DFT results

10H-SiC (P3m1, trigonal), +2.4% uniaxial deformation along [11̄00] by r2SCAN => cell parameter a 3.130 angstrom, lattice parameter c 25.13 angstrom, ρ_calc 3.168 g/cc, average nearest-neighbour interatomic distance 1.891 angstrom, shortest Si nearest-neighbour distance 1.889 angstrom, longest Si–neighbour distance in the first coordination sphere 1.913 angstrom; vs lab value: unstrained SiC (10H, P3m1): a = 3.08, c = 25.18 Å; unstrained SiC (6H, P63mc): density 3.22 g/cm³ (ceramic, hot pressed, 92% 6H with minor other polytypes, minimal porosity)